Calculated properties

r2SCAN with semicore states predicts that a Zn atom (bonded to 4 O at 1.91 to 2.05 Å) (the higher in coupling of 2 such) in a-InZnO (In:Zn = 1:5) (defect-free, quenched sample 4) (remark: such values missed their lab check; a learned potential made the glass) has a quadrupole coupling C_Q of ⁶⁷Zn of 23.6 MHz.
r2SCAN gives an O atom (of a hydroxyl; neighbours In at 2.14 Å (which has 5 O), In at 2.37 Å (6 O), In at 2.43 Å (5 O); H at 0.986 Å; 0.99 Å from the defect) at interstitial H (charge +1; as a hydroxyl; nearest metals In at 2.5 Å, In at 2.6 Å, In at 2.8 Å, In at 2.9 Å and Ga at 3.1 Å) in amorphous 2:3:1 indium-gallium-zinc oxide (remark: such values missed their lab check; a learned potential made the glass) a quadrupole coupling C_Q of ¹⁷O of -4.82 MHz and a field-gradient asymmetry η of 0.43.
HSE06 predicts that Sc replacing Si paired with Mg replacing Si in 4H-SiC (4H polytype, charge 0, spin 3/2, on the hexagonal site of Si and the quasi-cubic site of Si, about Cs symmetry, nucleus: Mg with 4 C at 2.08 to 2.12 Å, part of the defect, 2.08 Å from the atom with the most spin) (remark: the ground state is unsure) has a quadrupole coupling eQVzz/h of ²⁵Mg of -4.96 MHz, a field-gradient asymmetry η of 0.12, a net spin on the atom (in its Voronoi cell) of 0.133 electrons, a net s spin on the atom (in its PAW sphere) of -0.011 electrons, a net p spin on the atom (in its PAW sphere) of 0.051 electrons and a net d spin on the atom (in its PAW sphere) of 0.019 electrons.
HSE06 gives Sc replacing Al paired with B replacing Al in AlN (charge +1, spin 1/2, about Cs symmetry, nucleus: N with 3 Al at 1.89 to 1.93 Å, with the most spin) an isotropic ¹⁴N hyperfine coupling a of 25.2 MHz, an axial ¹⁴N hyperfine coupling b (A∥ = a + 2b) of 36.9 MHz, a quadrupole coupling eQVzz/h of ¹⁴N of 5.70 MHz, a field-gradient asymmetry η of 0.08, a net spin on the atom (in its Voronoi cell) of 0.816 electrons and a net s spin on the atom (in its PAW sphere) of 0.019 electrons.
ωB97M-V/SMD//B3LYP-D4 predicts that the reaction Si(OH)3-Si(SiH3)3 + OH⁻ (Si-Si cleavage, aqueous, Si cluster model) (3 further explicit waters, etchant at 1 mol/L, associative path) (remark: this method missed its lab check) has a Gibbs energy barrier at 25 °C (largest rise from the reactants or any minimum reached first) of 54.2 kJ/mol, a log10 of the Eyring rate per bond in s⁻¹ (25 °C, 1 mol/L of etchant) of 3.3 and a log10 of the second-order Eyring rate constant per bond in L mol⁻¹ s⁻¹ (25 °C, dilute limit) of 6.5.
rev-vdW-DF2 with HSE06 band edges gives Ca on Al's site in InAl3As4 (P-43m) (an ordered alloy, with the pure elements as reservoirs) (remark: not converged with the cell's size; not checked against measurements) a formation energy with Fermi level in mid gap of 0.28 eV and a most stable charge with Fermi level in mid gap of -1 e.
r2SCAN on r2SCAN+rVV10 geometries predicts that a C atom (in C2H4; bonded to 2 H and C, and to Al of the surface; one of 2 alike) of the adsorbed product of the step Et* → CH2=CH2* + H* (earlier: Et is adsorbed alone) on clean Al(111) (coverage 0.91 per nm²) (remark: the product may have lower forms) has a Bader charge of C (ground state) of -0.61 e, a Bader charge of C (with the core hole, counting its charge) of -1.30 e and an adsorbate's gain of Bader electrons with the core hole (which overstates the charge transfer) of 0.52.
rev-vdW-DF2 predicts that BCl3 on clean Ni(100) (coverage 1.04 per nm², intact) (remark: at best metastable, as a reacted form is lower in r2SCAN+rVV10) has a shortest bond from adsorbate B to surface Ni of 2.06 Å.
PBEsol predicts that the band of the rock of CH3 bonded to Si (the highest in wavenumber of 3 such; 3 modes per cell) at the reacting site after the step O-H* + SiMe3(NMe2) → O-SiMe3* + HNMe2 on β-Si3N4(0001) with OH and NH coverages of 6.0 and 6.0 nm⁻² (1.5 nm² cell) (remark: not checked against measurements; the product may have lower forms) has an infrared intensity (per cell, field normal to the surface) of 68 km/mol.
r2SCAN gives a 3C-SiC crystal (F-43m) with 1.5×10²¹ magnesium atoms per cubic centimeter incorporated on 3.12% of its carbon sites (periodic array of neutral dopants, at the undoped r2SCAN lattice, site symmetry 3m, no spin-orbit coupling) (remark: not checked against measurements; another form is close in energy, and other methods may prefer it; one dopant per cell can't show mixed charge states) a number of free carriers per dopant in the host's bands of 0.00.
r2SCAN+rVV10 predicts that a free-standing (100) film of 8 cation layers cut from tetragonal (P42/nmc) Hf0.5Zr0.5O2 (indexed on a 3.6 × 3.6 × 5.2 Å cell, Hf and Zr in alternate planes, with 1 × (3 O replaced by 2 N) on each face per 37 Å² cell) (remark: not checked against measurements; it may have no barrier to the lower form; only metastable) has an effective coordination number in cation layer 1 (counted from the face with the higher vacuum level) of 4.8, an effective coordination number in cation layer 2 (counted from the face with the higher vacuum level) of 5.7, an effective coordination number in cation layer 3 (counted from the face with the higher vacuum level) of 7.0, an effective coordination number in cation layer 4 (counted from the face with the higher vacuum level) of 6.5, an effective coordination number in cation layer 5 (counted from the face with the higher vacuum level) of 6.6 and an effective coordination number in cation layer 6 (counted from the face with the higher vacuum level) of 6.8.
DD-PBE0 on HSE06 geometries gives H in an interstitial position paired with substitutional S in Si (charge 0, spin 1/2, about C3v symmetry, nucleus: Si with 4 Si at 2.35 to 2.36 Å, 5.88 Å from the atom with the most spin, mean of 3 alike) (remark: the cell is far too small for this state) a net spin on the atom (in its Voronoi cell) of 0.004 electrons.
r2SCAN+rVV10 predicts that polar orthorhombic (Pca21) HfO2 with Sc on 6.25% of the cation sites and compensating vacancies on 1.56% of the O sites ((001) film at +1% biaxial strain, one quasi-random Hf30Sc2O63 cell, uniform polarization reversal through the tetragonal structure) (remark: the tetragonal structure is distorted) has a mean travel of the anions relative to the cations of 0.527 Å and an effective charge of an anion over its travel of -1.91 e.
r2SCAN gives an O atom (bonded to 1 Ga and 3 Zn; 3.97 Å from the defect) at an O vacancy holding one H (charge +1; as H on metal; the missing O was bonded to 2 In and 2 Zn; nearest metals Zn at 1.9 Å, In at 2.0 Å, Zn at 2.3 Å, In at 2.4 Å and Ga at 3.4 Å) in amorphous InGaZnO4 (cooled at 3 K/ps) (remark: not checked against measurements; a learned potential made the glass; without the cell's charged background, about 0.2 eV higher per unit of positive charge; with the core hole its sign may differ) an initial-state O 1s binding-energy shift (relative to its element's mean in the defect-free film) of 0.42 eV and an initial-state O 1s binding-energy shift (relative to the same atom without the defect) of 0.09 eV.
r2SCAN with semicore states gives a Zn atom (bonded to 3 O at 1.88 to 1.98 Å) in amorphous In-Ga-Zn oxide (In:Ga:Zn = 4:1:1) (defect-free, quenched sample 7) (remark: such values missed their lab check; a learned potential made the glass) a quadrupole coupling C_Q of ⁶⁷Zn of 48.4 MHz.
PBEsol predicts that a (001)-oriented BaTiO3/BaZrO3 perovskite superlattice (1 and 1 cation planes in turn, stress-free, space group Amm2, pseudocubic axes a ≤ b) (remark: not checked against measurements; its symmetry isn't settled) has a mean polar displacement of Ti along a of 0.175 Å, a mean polar displacement of Ti along b of 0.175 Å and a mean polar displacement of Ti along c of 0.000 Å.
LDA predicts that polar orthorhombic (Pca21) Hf0.5Zr0.5O2 with Ba on 3.12% of the cation sites and compensating vacancies on 1.56% of the O sites ((111) film at 0% biaxial strain, one quasi-random Zr16Hf15BaO63 cell, uniform polarization reversal with the polar and spacer layers swapping roles) (remark: the same calculation in r2SCAN+rVV10 missed its lab check; real films switch at far lower fields) has an intrinsic coercive field from the path's steepest slope (forward) of 11.7 MV/cm and an intrinsic coercive field from the path's steepest slope (backward) of 9.4 MV/cm.
r2SCAN gives a Zn atom (bonded to 4 O; 3.94 Å from the defect) at an O vacancy (charge 0; the missing O was bonded to 3 In; nearest metals In at 1.9 Å, In at 2.0 Å, In at 2.6 Å, Ga at 2.7 Å and Ga at 3.2 Å) in amorphous 2:1:3 indium-gallium-zinc oxide (remark: not checked against measurements; a learned potential made the glass; with the core hole its sign may differ) an initial-state Zn 1s binding-energy shift (relative to its element's mean in the defect-free film) of -0.03 eV and an initial-state Zn 1s binding-energy shift (relative to the same atom without the defect) of -0.03 eV.
rev-vdW-DF2 gives the band of the Si-S stretch of S bonded to Ge and Si (one mode per cell) at the reacting site after the step S-H* + SiMe3(NMe2) → S-SiMe3* + HNMe2 on Ge(100)-(2×1), with one SH and one H on each dimer, and every SH on the same side of the row (1.3 nm² cell) (remark: the product may have lower forms) a mean length of the stretching bonds of 2.187 Å.
PBEsol gives antipolar Pbca-ZrO2 with 3.12% of the host cations replaced by zinc and 1.56% of the oxygen sites left vacant to compensate (clamped to the polar phase's (111) plane at -2% biaxial strain, in its own lowest orientation, one quasi-random Zr31ZnO63 cell) (remark: not checked against measurements) a shortest edge of the pseudocubic cell of 4.996 Å, a middle edge of the pseudocubic cell of 5.051 Å and a longest edge of the pseudocubic cell of 5.209 Å.
HSE06 ΔSCF gives an O atom (bonded to 3 Al at 1.75 to 1.84 Å; 1.7 Å from the defect's centre; 2.2 Å into the amorphous Al2O3 from the interface) at an O vacancy (charge +2; 1.7 Å into the amorphous Al2O3 from the interface) in a stack of Al2O3/cation-terminated In0.5Ga0.5As(001) (remark: atoms' shifts narrowly missed their lab check; one small model of the interface; the alloy is an ordered stand-in) a core-level O 1s binding-energy shift (relative to the same atom without the defect) of 2.95 eV.
r2SCAN+rVV10//rev-vdW-DF2 predicts that Si3H8* → SiH3SiHSiH3* + H* on Si-terminated PtSi(011) (b < a < c) with 5.1 F nm⁻² preadsorbed (1.58 nm² cell) (remark: not checked against measurements; it may split as it lands) has a reaction energy (each species adsorbed separately) of -0.05 eV.
r2SCAN gives a free-standing 1.91 nm thick (110) film of OsAl (Pm-3m) (9 atomic layers, 300 K, current along [001]) (remark: not checked against measurements) a ballistic conductance per width (Fermi level shifted by -0.2 eV) of 29.5 G₀/nm, a ballistic conductance per width (Fermi level shifted by -0.1 eV) of 28.8 G₀/nm, a ballistic conductance per width (Fermi level shifted by +0.1 eV) of 26.7 G₀/nm and a ballistic conductance per width (Fermi level shifted by +0.2 eV) of 25.1 G₀/nm.
HISS gives B_Ge at a Ge dangling-bond site backed by three Ge atoms near the Ge(001)/HfO2 interface (0.6 Å into the Ge from interface 2, the lower (001) face of Ge against HfO2) (remark: one site in one model; shallow levels aren't counted) a stable charge with the Fermi level at the VBM of Ge of 0.00 e and a stable charge with the Fermi level at the CBM of Ge of -1 e.